Calculated properties

Crystal & System & Functional & Remark & Result \\
\hline
hydroxylated monoclinic HfO2(-111), with 2.3 terminal OH and 2.3 bridging OH per nm² & reaction O-SiH3* + H2O → O-SiH2(OH)* + H2 (co-reactant's ligand exchange; following O-H* + SiH3(NiPr2) → O-SiH3* + HNiPr2; the grafted Si is bonded to two O of the surface), 1.31 nm² cell & r2SCAN+rVV10 & - & reaction-induced change in the cell's outward surface dipole, with any gaseous byproduct removed, relative to the surface before the step 0.16 e Å \\
clean Si$_{0.5}$Ge$_{0.5}$(100)-p(2×2) with buckled dimers & etch step SOCl2(g) → Cl (on 1 Si) + SOCl (on 1 Ge) (SOCl2 breaking its S-Cl bond), 1.22 nm² cell & r2SCAN+rVV10 & one random arrangement of the alloy & change in outward dipole moment per cell from the initial surface to the adsorbed products -0.22 e Å \\
hydrogen-passivated Si(100)-2×1 surface with one H bonded to each dimer Si atom & reaction Si-H* + BCl3 → Si-Cl* + BHCl2 (ligand's swap with surface hydrogen), 1.18 nm² cell & r2SCAN+rVV10 & - & surface-normal dipole of the simulation cell at the TS minus that of the surface before reaction (positive outwards) -0.39 e Å; Hirshfeld net atomic charge of the reacting silicon in the activated complex 0.14 e; Hirshfeld net atomic charge of the reacting hydrogen in the activated complex -0.07 e; Hirshfeld net atomic charge of the reacting boron in the activated complex 0.07 e; Hirshfeld net atomic charge of the reacting chlorine in the activated complex -0.04 e; reaction-induced change in the cell's outward surface dipole, with any gaseous byproduct removed, relative to the surface before the step -0.13 e Å \\
otherwise H-covered 4H-SiC(11-20) & reaction SiCl3CH3(g) → SiCl2CH3* + Cl* (dissociative adsorption; SiCl2CH3 goes to the C atom and Cl to the Si atom) at two bonded surface atoms (bare Si and bare C), 1.07 nm² cell & r2SCAN+rVV10 & - & surface-normal dipole of the simulation cell at the TS minus that of the surface before reaction (positive outwards) -0.05 e Å; change in the cell's outward dipole with the products adsorbed, from the surface before the step -0.32 e Å \\
β-Si3N4(10-10) with 4.5 NH2 and 4.5 NH per nm² & etch step (*N)SiF3 + HF(g) → *NH + SiF4(g) (HF breaking the last Si-N back bond, with a neighbouring group of the surface as the proton's relay; once the site has reacted with 2 HF; the site also has a dative bond to *NH2), 1.32 nm² cell & r2SCAN+rVV10 & - & dipole moment change Δμ$_{z}$ per cell (z pointing out of the surface, after minus before the step, any volatile product removed) 0.22 e Å \\
hydroxylated MgO(111), with 13.1 bridging OH per nm² & reaction O-H* + SiH3(NiPr2) → O-SiH3* + HNiPr2 (first ligand exchange), 0.91 nm² cell & r2SCAN+rVV10 & - & reaction-induced change in the cell's outward surface dipole, with any gaseous byproduct removed, relative to the surface before the step -0.39 e Å \\
bare (110)-oriented GaAs substrate & etch step *GaCl + Cl2(g) → *GaCl-Cl + Cl (on 1 As), where Cl is shared with Ga (Cl2 splitting its Cl-Cl bond; once the site has reacted with 1 Cl2), 1.35 nm² cell & r2SCAN+rVV10 & the molecule first splits at other atoms; the saddle covers only a later part of the step & out-of-plane dipole change per cell at the transition state (relative to the surface before reaction, positive outwards) -0.07 e Å \\